Compound  Symmetry  System  Method  Remark  Result
α-cristobalite SiO2(101) with 4.9 single silanols per nm²  -  reaction O-Sn(NMe2)3* + NH3 → O-Sn(NH2)(NMe2)2* + HNMe2 (co-reactant's ligand exchange; following O-H* + Sn(NMe2)4 → O-Sn(NMe2)3* + HNMe2; the grafted Sn is bonded to one O of the surface), 1.63 nm² cell  ωB97M-V//r2SCAN+rVV10 with a CCSD(T) cluster correction  r2SCAN+rVV10 missed its lab check on barriers  activation energy from the adsorbed state 0.54 eV; ΔETS with reactants at infinite separation as reference -0.15 eV; reverse activation energy from the adsorbed products 0.67 eV; effective energy barrier including the desorption step (largest climb from any state to any later state) 0.87 eV
isolated slab with 4 metal-atom layers built from bulk ferroelectric Pca21 ZrO2 in the (111) orientation  -  c as the polar axis, unpassivated  HSE06 on r2SCAN+rVV10 geometries  not checked against measurements; includes the effect of the field from its faces' net charge  surface excess energy per unit area relative to the parent crystal, averaged over both sides 1.218 J/m2; relative energy ΔE referenced to monoclinic P21/c bulk 497.4 meV per cation
gas-phase silylation WH2Cp2 + SiH4 → WH(SiH3)Cp2 + H2  -  -  transition-state theory with Eckart tunneling on PW6B95-D3(BJ)//ωB97X-D3(BJ)  not checked against measurements  decadic logarithm of the reaction rate constant in cm³ per molecule per second at 100 °C in the high-pressure limit -40.6; decadic logarithm of the reaction rate constant in cm³ per molecule per second at 200 °C in the high-pressure limit -35.0; decadic logarithm of the reaction rate constant in cm³ per molecule per second at 300 °C in the high-pressure limit -31.3; decadic logarithm of the reaction rate constant in cm³ per molecule per second at 400 °C in the high-pressure limit -28.6
amorphous Ta2O5 with 4.7×10¹⁴ OH/cm²  -  tricarbonyl(trimethylenemethane)ruthenium adsorbed on a full inhibitor layer of bis(dimethylamino)dimethylsilane (bound by SiMe2(NMe2)2 + H* → SiC4H12N* + C2H7N; 3.1 per nm²), 1.27 nm² supercell, gas pressure 10 Pa  transition-state theory on rev-vdW-DF2//r2SCAN+rVV10  not checked against measurements; one patch of a glass that a learned potential made; the slab has a lower form; with estimated vibrations  log₁₀ of the equilibrium fractional surface coverage of the undissociated molecule at 250 °C, reactions excluded -10.9
the gas-phase dissociative ionization e⁻ + GeHCl2 → GeHCl + Cl⁺ + 2 e⁻  -  -  PBE0-D3(BJ)//ωB97X-D3(BJ)  not checked against measurements  thermodynamic threshold energy at 0 K 15.66 eV
Pca21-phase Hf0.5Zr0.5O2 with aluminum on 6.25% of its cation sites, 1.56% of its O sites vacant to compensate and a further 3.12% vacant without compensation  -  at zero stress, single quasirandom Hf15Zr15Al2O61 supercell without domain walls, tensor axes: 1 long axis, 3 along P (P = 0 in fluorite)  GGA-PBEsol  not checked against measurements  elastic constant C44 72 GPa; elastic constant C55 64 GPa; elastic constant C66 109 GPa
5-layer stack of BN in Ab Bc Ca Bc Cb stacking  -  bottom-up stacking notation, uppercase anions  r2SCAN+rVV10  not checked against measurements  valence band maximum at the K point with respect to the top-surface vacuum level -5.974 eV; layer-resolved VBM weight (layer 1, numbered bottom to top) 100 %; layer-resolved VBM weight (layer 2, numbered bottom to top) 0.00 %; layer-resolved VBM weight (layer 3, numbered bottom to top) 0.00 %; layer-resolved VBM weight (layer 4, numbered bottom to top) 0.00 %; layer-resolved VBM weight (layer 5, numbered bottom to top) 0.00 %
HfO2  Pca21  vacancy of O, charge +1, spin 1/2, on the O site with 3 Hf at a mean 2.10 Å, about C1 symmetry, nucleus: O with 4 Hf at 2.12 to 2.29 Å, 2.12 Å from the atom with the most spin  DD-PBE0 on HSE06 geometries  the electron may be partly the host's own  isotropic ¹⁷O HFCC -12.1 MHz; ¹⁷O dipolar hyperfine coupling T (A∥ = a_iso + 2T) -1.97 MHz; ¹⁷O quadrupolar coupling constant CQ -1.15 MHz; N↑ − N↓ in the atom's Voronoi cell 0.013 electrons
AlH adsorbed on the Al-terminated Al3Ti(110) surface  -  -  RPBE//rev-vdW-DF2  the same calculation in rev-vdW-DF2 missed its lab check  formation energy with respect to solid Al and gas-phase H2 -0.05 eV
gaseous MnOBr  -  name: bromooxomanganese  ωB97X-D3(BJ)  -  harmonic wavenumber of normal mode 1 of 4 in order of increasing frequency 76 cm-1; harmonic wavenumber of normal mode 2 of 4 in order of increasing frequency 101 cm-1; harmonic wavenumber of normal mode 3 of 4 in order of increasing frequency 295 cm-1; harmonic wavenumber of normal mode 4 of 4 in order of increasing frequency 600 cm-1
reaction Ru(C2H5)Cp(CO)2* → RuCp(CO)2* + C2H5* on Ru(0001) precovered with 3.1 C2H5 per nm²  -  A = 1.59 nm²  RPBE//rev-vdW-DF2  the barrier may be too high, as the path starts above the reactants' lowest state; the reactant is unbound in this method, so this means little  ETS − EIS, with the adsorbed reactant as initial state 0.91 eV
Ba-doped monoclinic ZrO2 (P21/c) with Ba on 9.38% of cation sites and charge-compensating vacancies on 4.69% of O sites  -  no applied stress, one SQS realization with cell contents Zr29Ba3O61  LDA  not checked against measurements  shortest axis of the pseudocubic unit cell 5.109 Å; middle pseudocubic lattice parameter 5.248 Å; largest of the three pseudocubic cell lengths 5.281 Å
cyclo[C(CHCH)CCHCHCH]* + O* → cyclo[C(CHC)CCHCHCH]* + OH* on Rh(211)  -  -  harmonic transition-state theory on optB88-vdW//rev-vdW-DF2  the same calculation in rev-vdW-DF2 missed its lab check on barriers  log10 of the forward rate constant in site⁻¹ s⁻¹ at 200 °C and unit coverages 3.8; log10 of the forward rate constant in site⁻¹ s⁻¹ at 300 °C and unit coverages 5.4; log10 of the forward rate constant in site⁻¹ s⁻¹ at 400 °C and unit coverages 6.5; 300 °C reverse rate constant per site at unit coverages, log10(k/s⁻¹) 4.0
the aqueous conversion of [LaCl(OH)(H2O)7]⁺ (capped square antiprismatic, singlet) to [LaCl(OH)(H2O)5]⁺ (pentagonal bipyramidal, singlet)  -  balanced by liquid water  LC-ωPBE-D3(BJ)/SMD//B3LYP-D4 with no outer waters  not checked against measurements  standard Gibbs energy change (ΔG°, 25 °C) -20.2 kJ mol⁻¹
the gas-phase dissociative ionization e⁻ + SiF4(PMe3) → SiF4⁺ + PMe3 + 2 e⁻  -  -  ωB97M-V//ωB97X-D3(BJ)  not checked against measurements  thermodynamic threshold energy at 0 K 15.31 eV
gaseous Co(CO)3  -  name: tricarbonylcobalt  ωB97X-D3(BJ)  -  distance from central Co to ligand C 1.828 Å; bond angle ∠(C–Co–C) 120 deg
non-crystalline In-Ga oxide of metal composition In:Ga = 1:1  -  O atom (bonded to 2 In and 1 Ga; 2.35 Å from the defect) at an O vacancy (charge 0; the missing O was bonded to 1 In and 3 Ga; nearest metals In at 1.5 Å, Ga at 1.6 Å, Ga at 2.7 Å, Ga at 2.7 Å and Ga at 3.1 Å)  LAK on r2SCAN geometries  such values missed their lab check; a learned potential made the glass; includes a lasting rearrangement of the glass  nuclear quadrupole coupling constant C_Q of ¹⁷O 5.74 MHz
amorphous indium gallium zinc oxide with an atomic ratio of In:Ga:Zn = 1:3:2  -  O atom (bonded to 2 Ga and 1 Zn; 2.78 Å from the defect) at an O vacancy holding one H (charge +1; as H on metal; the missing O was bonded to 1 In and 2 Ga; nearest metals Ga at 1.8 Å, In at 2.1 Å, Ga at 2.8 Å, Ga at 3.2 Å and Ga at 3.2 Å)  LAK on r2SCAN geometries  such values missed their lab check; a learned potential made the glass  nuclear quadrupole coupling constant C_Q of ¹⁷O 4.98 MHz
initially unpassivated TiN(100) with hydrogen adsorbed to an areal density of 16.8 atoms/nm²  -  cell area 0.71 nm²  r2SCAN+rVV10  a rebuilt layer, which a real surface needn't reach  WF 3.46 eV; work function change relative to the unmodified surface 0.65 eV
pristine MgO(100)  -  etch step *OH + *OH → *O + H2O(g) (H2O forming from OH and a neighbouring OH; once the site has reacted with 2 HBr), in-plane cell area of 1.41 nm²  RPBE//r2SCAN+rVV10  not checked against measurements; the initial surface may have a lower form  net energy change of the reaction ending in isolated products 1.24 eV; reaction energy (to the adsorbed products, before desorption) 0.52 eV
wurtzite AlN with Mg on 25% of the cation sites and Zr on 25% of the cation sites  -  stress-free, one quasi-random Al24Mg12Zr12N48 cell, uniform polarization reversal through the layered hexagonal structure  HSE06 on r2SCAN+rVV10 geometries  -  theoretical band gap Eg (at the transition state) 2.0 eV
4-formula-unit SrTiO3 perovskite supercell with 1 Hf substituted for Ti  -  (110) epilayer with 0% strain along both in-plane directions, space group P1, referred to pseudocubic axes a ≤ b, monodomain, constant strain, 0 K  r2SCAN+rVV10 with PBEsol's Born charges and ε∞  this method missed its lab check; for one orientation of the dopants; seems to include a switch that may be irreversible; the cell is polar, so this may be a frozen ferroelectric's response; omits the quantum motion that keeps real SrTiO3 non-polar  out-of-plane dielectric constant between fields of ±1 MV/cm 207; induced OOP polarization at 1 MV/cm (dielectrically stiffer sense) 6.23 μC/cm²; energy stored per unit volume at a through-thickness field of 1 MV/cm of the stiffer polarity 2.88 J/cm³
wurtzite AlN doped with 50% Lu on the cation sites  -  zero stress, one Al24Lu24N48 special quasirandom structure (SQS), single-domain  LDA  not checked against measurements  elastic constant C11 248 GPa; elastic constant C12 147 GPa; elastic constant C13 134 GPa; elastic constant C33 158 GPa; elastic constant C44 91 GPa
zircon-type ZrSiO4  -  vacant O site, charge -1, spin 1/2, about Cs symmetry, nucleus: Si with 3 O at 1.68 to 1.69 Å, 3.25 Å from the atom with the most spin  r2SCAN on HSE06 geometries  the isotropic part lacks core polarization  ²⁹Si isotropic hyperfine coupling constant 47.3 MHz; ²⁹Si dipolar hyperfine coupling T (A∥ = a_iso + 2T) -3.25 MHz
Si2N2O  Cmc21  vacancy of O, charge -1, spin 1/2, about C1 symmetry, nucleus: Si with 3 N at 1.79 to 1.83 Å and 1 Si at 2.38 Å, 2.38 Å from the atom with the most spin  DD-PBE0 on HSE06 geometries  -  N↑ − N↓ in the atom's Voronoi cell 0.263 electrons
a 5-atom Fe cluster on W(110)  -  lowest flat-lying form  r2SCAN+rVV10  -  d_min(Fe-Fe) in the cluster 2.47 Å; shortest interatomic distance to W in the surface 2.42 Å; sum of the Bader charges of the cluster atoms -0.08 e; Hirshfeld-partitioned net spin moment on the supported cluster 15.0 μB; binding energy of the cluster to the surface, relative to the free cluster in the same frozen geometry (positive if bound) 15.80 eV
F2 on a hydroxylated hexagonal La2O3(0001) slab with 10.0 surface OH per nm²  -  coverage 0.83 per nm², reacted: split into 2 × F (on La), 1 F-F bond opened  r2SCAN+rVV10  one of several forms of this termination; the surface is metastable, as it has a lower form  nonlocal correlation contribution to the adsorption energy (dispersion) -0.16 eV
3C-SiC  F-43m  vacancy on Si's site, charge +2, no free-carrier scattering, 1e20 defects/cm³, 300 K, relaxation-time approximation  PBEsol (partly with r2SCAN force constants) + T-matrix and Boltzmann transport  the same calculation in r2SCAN missed its lab check on dopants that give free carriers; the defect's scattering is probably a little low; may not be converged in the phonon mesh; the change in the bonds probably reaches beyond the atoms calculated; rough, as its electronic state depends on the k-points; a lower structure may have been missed; this charge state may not be the stable one; sensitive to a small gap between the defect's levels  cut-off frequency below which phonon modes account for 50% of the lattice heat conduction 2.0 THz; phonon mean free path at 50% cumulative thermal conductivity 1500 nm
amorphous indium gallium zinc oxide with an atomic ratio of In:Ga:Zn = 4:1:1  -  O atom (bonded to 3 In and 1 Zn; 3.89 Å from the defect) at interstitial H (charge -1; as H on metal; nearest metals In at 1.8 Å, In at 2.0 Å, In at 2.9 Å, In at 3.0 Å and Ga at 3.0 Å)  r²SCAN  such values missed their lab check; a learned potential made the glass; usually not the lowest form at this charge  nuclear quadrupole coupling constant C_Q of ¹⁷O 1.86 MHz; quadrupolar asymmetry parameter ηQ 0.37
isolated Mo adatom at an Ge-alloyed close-packed step edge on Mo(110) (Ge in alternate edge sites)  -  -  RPBE  the same calculation in r2SCAN+rVV10 missed its lab check on barriers; the adatom is metastable, as it's lower once it enters or rearranges the surface; the added element's arrangement is assumed  terrace hopping barrier, upper terrace 0.570 eV; step-edge diffusion barrier (hopping along the step's foot) 0.642 eV; hopping barrier for interlayer transport down the step, measured from the upper-edge site 1.663 eV; Ehrlich–Schwöbel barrier via hopping (saddle-point energy at the step minus that on the terrace) 1.858 eV; activation energy for step descent via the exchange mechanism, starting at the upper edge 0.417 eV; ESB for descent by exchange (descent transition state relative to terrace transition state) 0.613 eV
Ag at the Σ13 (431)[-111] symmetric tilt grain boundary in fcc Cu  -  one solute atom per 0.98 nm²  r²SCAN  not checked against measurements  solute segregation energy at the as-cleaved fracture surface, no redistribution to more stable sites, relative to a substitutional site in bulk Cu (negative means attraction to the surface) -0.58 eV
otherwise bare In2O3(111) slab in the bixbyite structure carrying 10.1 adsorbed HBr per nm²  -  cell area 1.78 nm²  HSE06//r2SCAN+rVV10  a rebuilt layer, which a real surface needn't reach  change in vacuum level on surface modification, aligned to the potential in the slab interior 1.79 eV